When cubic SrF2 (Fm-3m) (+1% biaxial strain in the (110) plane, other dimensions held) is calculated with PBEsol, the E_strained − E_unstrained is 1.618 meV atom⁻¹ and the average in-plane stress (tensile positive) is 1.595 GPa.
We ran MACE-MPA-0 (machine-learned potential) on Ag1 Hg1 Pd2 (C2/m) (under biaxial strain of -2% in the (010) plane) and found that its E_strained − E_unstrained is 6.526 meV atom⁻¹ and its average in-plane stress (tensile positive) is -2.941 GPa.